Simulation summary

* (11$\bar{2}$0)-oriented FePt$_{3}$Ni$_{3}$ surface (R3m), 5.3 Å thin film: DFT (PBEsol) average DOS within approximately ±0.2 eV of the Fermi level 1.618 states/eV per atom, spin polarization near the Fermi level -58.92 %, largest local spin magnetic moment μ$_{spin}$ 3.047 Bohr magnetons
* YTiNbIr2 (I-4m2), (100) surface, 4.3 Å film: DFT-LDA average DOS within approximately ±0.2 eV of the Fermi level 0.916 states/eV per atom
* Ag$_{2}$Cu$_{2}$TeO$_{6}$, slab cut parallel to the (010) plane, thickness t ≈ 9 Å (ordered-cell indices): BEEF-vdW (remark: not the ground state) average DOS within approximately ±0.2 eV of the Fermi level 0.310 states/eV per atom, spin polarization near the Fermi level -70.03 %, largest local spin magnetic moment μ$_{spin}$ 0.576 Bohr magnetons
* Ti$_{3}$Ru$_{4}$Al, slab cut parallel to the (100) plane, roughly 9 Å in thickness, corresponding to a {110} face of the cubic parent: r2SCAN meta-GGA average DOS within approximately ±0.2 eV of the Fermi level 0.607 states/eV per atom